compound; case; method; r(Ir–C) of the reacting bond in the first reactant [Å]; MBO(Ir–C) for the reacting bond in the first reactant; Hirshfeld stockholder charge of the first reactant's iridium atom [e]; H–Si bond length (reacting bond, second reactant) [Å]; Mayer bond order of the second reactant's reacting hydrogen–silicon bond
gas-phase silylation Ir(EtCp)(chd) + SiH4 → Ir(SiH3)(chd) + EtCpH; EtCpH: 1-ethylcyclopentadiene, chd: 1,3-cyclohexadiene; ωB97X-D3(BJ); 2.19; 2.12; 0.15; 1.48; 0.96